Computed values

1. Pt_6/CH3–Si(111) (one CH3 on each top-layer Si atom), unreacted adsorbed state: PBEsol (remark: the same calculation in r2SCAN+rVV10 missed its lab check; may include a change of the surface itself; a larger cell may hold a lower, longer shape; rests on an intact structure that is metastable against reacting with the surface) energy of the heaped or upright form less the flat-lying form -0.74 eV
2. am-Al2O3 with a surface F concentration of 7.2 at./nm², S atom (bonded to H and C, and to Al of the surface) of intact adsorbed EtSH, coverage = 0.90/nm2: PBEsol ΔSCF on r2SCAN+rVV10 geometries (remark: not checked against measurements; one small patch, and a learned potential made the glass; the surface is metastable, as it has a lower form; a bond of the surface opens) S 2p3/2 binding energy minus that of S attached to H and C in gaseous CH3CH2SH 1.26 eV
3. LaF3 (0001), reaction La* + 3 F* + Hacac(g) → La vacancy + LaF2(acac)(g) + HF(g) at a top La atom (originally bonded to 9 F), cell area 1.33 nm²: rev-vdW-DF2//r2SCAN+rVV10 (remark: r2SCAN+rVV10 missed its lab check on which materials etch) energy change of the overall reaction per etched atom 4.97 eV
4. Be-Sn co-doped wurtzite AlN with 8.33% Be and 8.33% Sn on the cation sites, zero stress, single Al40Be4Sn4N48 SQS, monodomain state: r2SCAN+rVV10 (remark: this method missed its lab check) d33 6.0 pm/V, d31 -2.4 pm/V, d15 -2.7 pm/V, effective piezoelectric coefficient d33,f of a clamped film along c 4.52 pm/V
5. Ru (0001), bare, reaction [C4H9S]* + Hf(NEtMe)4 → NEtMe* + [C4H9S]Hf(NEtMe)3 (Hf(NEtMe)4 = tetrakis(ethylmethylamido)hafnium) at a full inhibitor layer of butanethiol (bound by BuSH → C4H9S* + ½ H2; 5.7 per nm²), less one molecule per cell,, supercell area of 1.57 nm²: optB88-vdW//r2SCAN+rVV10 (remark: not checked against measurements; from a constrained structure, not a true saddle) apparent activation energy relative to the separated reactants 4.72 eV, ΔE‡ (from the adsorbed state) 5.73 eV
6. a-InGaZnO4 (cooling rate 3 K/ps), O atom (bonded to 1 In, 1 Ga and 1 Zn at 1.80 to 2.19 Å), quenched sample no. 4, free of defects: HSE06 on r2SCAN geometries (remark: such values missed their lab check; a learned potential made the glass) ¹⁷O NMR quadrupolar coupling parameter C_Q -4.40 MHz
7. Si-doped antipolar orthorhombic Pbca HfO2 with 6.25% of the cation sites occupied by Si, epitaxially strained to the (001) plane of the polar phase at -1% biaxial strain, in its own lowest-energy orientation, single Hf30Si2O64 SQS: r2SCAN (remark: not checked against measurements) shortest cell edge in the pseudocubic setting 4.947 Å, intermediate axis length of the pseudocubic unit cell 5.055 Å, pseudocubic long-axis length 5.245 Å
8. dried a-SiO2 with strained, exposed Si sites and 1.4 free OH/nm², reaction O-H* + SnCl4 → O-SnCl3* + HCl, supercell area of 1.45 nm²: r2SCAN+rVV10 (remark: one patch of a glass that a learned potential made; the slab has a lower form) Sn–O bond length of the newly formed bond in the product 1.94 Å
9. an adlayer of AlF on Mo(321), 1.11 nm² cell: rev-vdW-DF2 (remark: not checked against measurements) average E_ads at 0.9 adsorbates/nm², negative for exothermic adsorption -3.05 eV, average E_ads at 5.4 adsorbates/nm², negative for exothermic adsorption -3.22 eV, average E_ads at 10.8 adsorbates/nm², negative for exothermic adsorption -3.10 eV, average E_ads at 12.6 adsorbates/nm², negative for exothermic adsorption -2.99 eV, average E_ads at 14.4 adsorbates/nm², negative for exothermic adsorption -2.90 eV, average E_ads at 16.2 adsorbates/nm², negative for exothermic adsorption -2.84 eV
10. a-Si3N4 with 4.3 NH2/nm² and 4.3 NH/nm², reaction N-H* + MoO2Cl2 → N-MoO2Cl* + HCl at a full inhibitor layer of acetic acid (bound by AcOH + NH2* → C2H3O2* + NH3; 4.3 per nm²), less one molecule per cell,, 1.16 nm² slab cell, gas phase at 10 Pa: transition-state theory on rev-vdW-DF2//r2SCAN+rVV10 (remark: not checked against measurements; its edge-sharing tetrahedra may be unusually reactive; one patch of a glass that a learned potential made; the slab has a lower form; with estimated vibrations) Arrhenius activation energy of the reaction from the adsorbed state at 400 °C 1.14 eV, log10 k_fwd (k_fwd in s⁻¹, adsorbed reactant) at 400 °C 4.7, decadic logarithm of the reverse reaction rate constant, k in s⁻¹, at 400 °C 10.2, Arrhenius activation energy for product desorption into the gas phase at 400 °C 0.33 eV, log10 k_des (k_des in s⁻¹) for the gaseous product at 400 °C 12.9, log10 of the probability of reaction per gas-surface collision at 400 °C -5.1
11. bare NiSi(010), in the setting Pnma, whose b is the shortest axis, C atom (in CF; bonded to F, and to 2 Si and Ni of the surface) of reacted CF2 (split into CF (on Ni and Si) and F (on Si)), coverage 0.89 per nm²: r2SCAN+rVV10 (remark: the thin slab distorts; the surface is metastable, as it has a lower form; other products may be lower) internuclear distance of the carbon-fluorine bond 1.37 Å, shortest C–Si_surf bond distance 1.87 Å, longest C–Si(surf) bond length 1.91 Å, bond length between adsorbate C and surface Ni 2.12 Å, z − z(top heavy atom of the adsorbate-free surface) 1.0 Å
12. Ir(111), with a quarter layer of O in fcc hollows (2×2), Ge atom (in GeH2; bonded to 2 H, and to 2 Ir of the surface) of reacted GeH4 (split into GeH2 (on Ir) and 2 × H (on Ir)), coverage 0.98 per nm²: PBEsol ΔSCF on r2SCAN+rVV10 geometries (remark: not checked against measurements; a 3p hole stands in for the 3d one; other products may be lower) germanium 3d5/2 core-electron binding energy shift (ΔCEBE) from Ge bonded to 4 H in gaseous GeH4, after addition of the work function of the surface without adsorbate -1.99 eV